{"compound": "fluorinated anatase TiO2(101), with 10.3 F per nm²", "system": "reaction Ti(NMe2)2* + F* + Ga(NMe2)3(g) → Ti(NMe2)3* + GaF(NMe2)2(g) at a top Ti atom (originally bonded to 4 O and 2 F), 1.16 nm² cell", "method": "HSE06-D3(BJ)//r²SCAN+rVV10", "remark": "not checked against measurements; a state may be metastable", "reaction energy of the ligand uptake step [eV]": 1.23}
{"compound": "intermediate in the aqueous cleavage of the Ge-O bond of Ge(OH)3-OSiH3 (a cluster model of SiGe's oxide) by HF2⁻", "system": "no further explicit waters, etchant at 1 mol/L, associative path; at this point: adduct", "method": "B3LYP-D4/C-PCM", "internuclear distance of the scissile Ge–O bond to the leaving group [angstrom]": 1.798, "d(Ge–F) of the new bond [angstrom]": 1.891, "angle subtended at the central atom by the added group and the leaving group [degrees]": 90}
{"compound": "amorphous In-Ga mixed oxide with a molar In-to-Ga ratio of 2:1", "system": "O atom (bonded to 2 In and 2 Ga; 2.38 Å from the defect) at interstitial H (charge -1; as H on metal; nearest metals Ga at 1.7 Å, In at 2.2 Å, In at 2.8 Å, Ga at 2.9 Å and Ga at 3.1 Å)", "method": "r²SCAN", "remark": "such values missed their lab check; a learned potential made the glass; the structure isn't a minimum in HSE06; usually not the lowest form at this charge", "¹⁷O quadrupolar coupling constant C_Q [MHz]": -2.82, "η (EFG)": 0.69}
{"compound": "p(2×2)-reconstructed Si(100) (initially bare, buckled dimers) after an uptake of 13.5 Cl atoms nm⁻²", "system": "one impact of a neutral 25 eV Ar atom, 0 K slab, normal-incidence trajectory whose line lies 1.76 Å from Cl 2.7 Å under the top and 1.50 Å from Si 7.7 Å under the top, taken at the projectile's force maximum", "method": "r²SCAN", "remark": "not checked against measurements; one trajectory, not a mean", "E_pot relative to the resting slab plus the isolated projectile [eV]": 13.87}
{"compound": "fragmentation of surface-bound Ni(CH₂CHCH₂)₂ into surface-bound Ni(CH₂CHCH₂) and CH₂CHCH₂ on NiSi(111) with Ni/Si termination and a pre-existing Si adlayer of 2.6 atoms nm⁻²", "system": "periodic surface cell of 1.16 square nanometres", "method": "rev-vdW-DF2", "d_TS(Ni-C), breaking bond [angstrom]": 2.66, "abs(ν_imag) at the TS, rigid slab [cm-1]": 60, "q_Bader(ads) at the TS [e]": -0.72, "change in forward activation energy on including zero-point energy [eV]": -0.01}
{"compound": "beta-Ga₂O₃", "system": "Mg-S pair (Mg_Ga–S_O), charge 0, spin 1/2, on the O site with 3 Ga at a mean 1.91 Å and the Ga site with 6 O at a mean 2.00 Å, about C1 symmetry, nucleus: S with 2 Ga at 2.21 to 2.33 Å, 1 O at 2.49 Å and 1 Mg at 2.55 Å, part of the defect and with the most spin", "method": "HSE", "remark": "this charge is never the stable one; the isotropic part lacks core polarization", "sulfur-33 hyperfine interaction principal value closest to zero [MHz]": -3.22, "³³S A-tensor eigenvalue with the middle absolute value [MHz]": -4.36, "³³S A-tensor eigenvalue with the largest absolute value [MHz]": 184}
{"compound": "gaseous GaMeBr", "system": "name: bromo(methyl)gallium", "method": "binary-encounter-Bethe (BEB) theory on G0W0 levels//ωB97X-D3(BJ)", "remark": "not checked against measurements", "electron impact energy at maximum σ_ion [eV]": 64}
{"compound": "A-La₂O₃", "system": "F-Hf pair (F_O–Hf_La), charge -1, spin 1/2, on the O site with 6 La at a mean 2.73 Å, about C1 symmetry, nucleus: La with 7 O at 2.32 to 2.79 Å, 6.68 Å from the atom with the most spin", "method": "r²SCAN on HSE06 geometries", "remark": "the cell is far too small for this state", "net unpaired spin inside the atomic Voronoi polyhedron [electrons]": 0.005}